First-principles data

[r²SCAN] WMnCo2 (Cmcm): largest site-resolved magnetic moment = 3.53 μB, magnetic polarization J = 1.55 T, unsigned degree of spin polarisation at EF = 59 %, energetic preference for ferromagnetism over the lowest-lying alternative ordering = 63 meV per magnetic atom